* triclinic Nb2Cu3O8 (P-1), iridium atom occupying a copper lattice site (site 1 of 2), 1 in 6: vdW-DF-cx (remark: not the ground state; doubtful: the moment doesn't fit the electron count, so bands are partly filled on this k-mesh) net μ_spin per cell 2.905 μB, highest spin magnetic moment among all atomic sites 0.388 μB